Simulation summary

Q: What does PBEsol give for Be$_8$Hf$_3$Zr (space group Fmmm)?
A: The ΔH$_f$ is -0.16 eV atom⁻¹.

Task: estimate the r²SCAN result for BaPbCu$_2$Te$_4$ (space group Imma).
Answer: ΔH$_f$ -0.64 eV atom⁻¹

Q: What does PET-OMAD-S (machine-learned potential) give for CsKTe$_3$ (space group Cmc2$_1$)?
A: The ΔH$_f$ is -0.72 eV atom⁻¹.

Q: What does SevenNet-0 (machine-learned potential) give for Ca$_2$LaIr (space group Pnma)?
A: The ΔH$_f$ is -0.42 eV atom⁻¹.

Q: What does SevenNet-0+D3(BJ) (machine-learned potential) give for BaSrAl$_4$O$_8$ (space group P1)?
A: The ΔH$_f$ is -3.14 eV atom⁻¹.

Task: estimate the LDA result for TiAlN2 (space group R-3m) (remark: doubtful: it includes the strain energy of another functional's geometry).
Answer: ΔH$_f$ -1.78 eV atom⁻¹

Task: estimate the SevenNet-0 (machine-learned potential) result for Ba$_2$SrCaP$_2$O (space group Immm).
Answer: ΔH$_f$ -1.63 eV atom⁻¹

Task: estimate the vdW-DF3-opt2 result for Y$_3$AlN (space group Cmcm) (remark: doubtful: it includes the strain energy of another functional's geometry).
Answer: ΔH$_f$ -0.96 eV atom⁻¹

Task: estimate the r2SCAN+SOC result for Zr$_5$C$_4$ (space group R$\bar{3}$m) (remark: doubtful: it includes the strain energy of another functional's geometry).
Answer: ΔH$_f$ -0.97 eV atom⁻¹

Task: estimate the r²SCAN result for CsAgBr$_3$ (space group I4/mmm).
Answer: ΔH$_f$ -1.21 eV atom⁻¹

Q: What does BLYP give for MgZn$_6$Ga$_2$ (space group Immm) (remark: doubtful: it includes the strain energy of another functional's geometry)?
A: The ΔH$_f$ is 0.07 eV atom⁻¹.

Q: What does HSE06 give for Mg2ZnSn5O8 (space group Pmm2) (remark: doubtful: it includes the strain energy of another functional's geometry)?
A: The ΔH$_f$ is -1.46 eV atom⁻¹.

Task: estimate the r²SCAN result for RhPt$_3$ (space group R$\bar{3}$m).
Answer: ΔH$_f$ 0.00 eV atom⁻¹

Q: What does LDA give for BaSrMgHgN (space group Pmmm) (remark: doubtful: it includes the strain energy of another functional's geometry)?
A: The ΔH$_f$ is -0.63 eV atom⁻¹.

Q: What does PBEsol give for LiBC (lithium borocarbide) (space group P6$_3$/mmc)?
A: The ΔH$_f$ is -0.38 eV atom⁻¹.

Q: What does r2SCAN+rVV10 give for MoBr$_2$Cl$_2$ (space group C2/m)?
A: The ΔH$_f$ is -1.03 eV atom⁻¹.

Task: estimate the MACE-MPA-0 (machine-learned potential) result for Y8Cu3Au3Zn2 (space group I4/mmm).
Answer: ΔH$_f$ -0.51 eV atom⁻¹

Task: estimate the vdW-DF-cx result for ZrCoSi (space group Pnma) (remark: doubtful: it includes the strain energy of another functional's geometry).
Answer: ΔH$_f$ -0.92 eV atom⁻¹

Q: What does HSE06 give for La4PtSeS2 (space group Imma) (remark: doubtful: it includes the strain energy of another functional's geometry)?
A: The ΔH$_f$ is -2.01 eV atom⁻¹.

Task: estimate the HSE06 result for Cu$_2$CdGeS$_3$Te (space group Cm).
Answer: ΔH$_f$ -0.45 eV atom⁻¹

Q: What does vdW-DF-cx give for PdAl$_4$Si (space group R$\bar{3}$m) (remark: doubtful: it includes the strain energy of another functional's geometry)?
A: The ΔH$_f$ is -0.29 eV atom⁻¹.

Q: What does LDA give for Y$_{16}$Sc$_3$Al$_5$O$_{36}$ (space group P1)?
A: The ΔH$_f$ is -3.75 eV atom⁻¹.

Q: What does PBEsol give for SrIn$_8$ (space group I4/mmm)?
A: The ΔH$_f$ is -0.15 eV atom⁻¹.

Q: What does PBEsol give for K$_5$PtAuO$_2$ (space group P4/mmm)?
A: The ΔH$_f$ is -0.71 eV atom⁻¹.